First-principles data

compound; symmetry; system; functional; density of states within about 0.4 eV of the Fermi energy [states/eV per atom]
tetragonal CaPtPdGa2; No. 119; -; LDA; 0.486
Ca2Cu3InGa4; P-4m2; neutral In-on-Ca antisite, 30-atom cell; r2SCAN; 0.385
orthorhombic Cu14AlSn; No. 38; neutral B at an interstitial site, 48 atoms per supercell; PBEsol; 0.296
anti-ThCr2Si2-type La2BiO2; -; Sc dopant on a La site, substitution level 1/10; HSE06; 0.146